Computed values

Crystal & Space group & System & Theory & Remark & Surface energy γ [J/m²] \\
\hline
HfNiSi₂(1 0 0) surface & P4/nmm & slab thickness = 14.6 Å & DFT-HSE06 & doubtful: it includes the strain energy of another functional's geometry & 2.07 \\
PuSb & Fm-3m & (001) surface, 6.2 Å film & HSEsol & doubtful: it includes the strain energy of another functional's geometry & 0.17 \\
TiVGe(1 0 0) surface & P4/nmm & slab thickness = 10.6 Å & MACE-MPA-0 (machine-learned potential) & - & 2.17 \\
Sc₂Ir₆B(1 1 1) surface & Fm3̄m & slab thickness = 18.4 Å & DFT-r2SCAN & - & 2.59 \\
AuCoO₂(112̄0) surface & R3̄m & slab thickness = 10.0 Å & r2SCAN+rVV10 & - & 1.66 \\
L12 Pt₃Sn(3 1 1) surface & - & slab thickness = 7.2 Å & DFT-HSE06 & doubtful: it includes the strain energy of another functional's geometry & 1.74 \\
Nb₅V(0 1 0) surface & C2/m & slab thickness = 6.8 Å & TM & doubtful: it includes the strain energy of another functional's geometry & 2.45 \\
SrCa₂Ga₂(1 0 0) surface & I4/mmm & slab thickness = 12.1 Å & HSEsol & doubtful: it includes the strain energy of another functional's geometry & 0.57 \\
Zr4Al & I4/m & (110) surface, 5.0 Å film & DFT-HSE06 & doubtful: it includes the strain energy of another functional's geometry & 2.01 \\
Fe5Co6Ga & Immm & (001) surface, 11.9 Å film & SevenNet-l3i5 (machine-learned potential) & - & 2.28 \\
Cu₂SiS₃(1 0 0) surface & Cmc2₁ & slab thickness = 10.8 Å & mBEEF & doubtful: it includes the strain energy of another functional's geometry & 0.14 \\
SrRu₂Ge₂(0 0 1) surface & Fddd & slab thickness = 9.7 Å & DFT (LDA) & - & 2.45 \\